Simulation summary

- the gas-phase dissociative ionization e⁻ + B2Cl4 → BCl2BCl⁺ + Cl + 2 e⁻, parent molecule: diboron tetrachloride: CCSD(T)//ωB97X-D3(BJ) (remark: not checked against measurements) thermochemical threshold at 0 K 12.27 eV
- gas-phase dissociative electron attachment e⁻ + GeH2(PMe3) → GeH(PMe3)⁻ + H: B2GP-PLYP-D3(BJ)//ωB97X-D3(BJ) (remark: not checked against measurements) thermochemical threshold at 0 K 2.53 eV
- reaction GeOF(g) + e⁻ → GeO(g) + F⁻(g): r2SCAN-D4//ωB97X-D3(BJ) (remark: not checked against measurements) thermochemical threshold at 0 K -0.44 eV
- gas-phase ion-pair formation e⁻ + InMe2(Me-amd) → InMe(Me-amd)⁺ + CH3⁻ + e⁻, Me-amd: N,N'-dimethylacetamidinato: PBE0-D3(BJ)//ωB97X-D3(BJ) (remark: not checked against measurements) thermochemical threshold at 0 K 8.15 eV
- GaBr2⁻ + Cl dissociation channel of electron attachment to an isolated GaClBr2 molecule: r2SCAN-D4//ωB97X-D3(BJ) (remark: not checked against measurements) thermochemical threshold at 0 K 1.00 eV
- the gas-phase dissociative ionization e⁻ + NCl2 → NCl + Cl⁺ + 2 e⁻: r2SCAN-D4//ωB97X-D3(BJ) (remark: not checked against measurements) thermochemical threshold at 0 K 15.01 eV
- gas-phase dissociative electron attachment e⁻ + GaH3(NMe3) → GaH2(NMe3)⁻ + H: PBE0-D3(BJ)//ωB97X-D3(BJ) (remark: not checked against measurements) thermochemical threshold at 0 K 2.94 eV
- gas-phase reaction e + Co(CO)(NO)(OH2) → NO⁺ + Co(CO)(OH2) + 2e: PBE0-D3(BJ)//ωB97X-D3(BJ) (remark: not checked against measurements) thermochemical threshold at 0 K 11.40 eV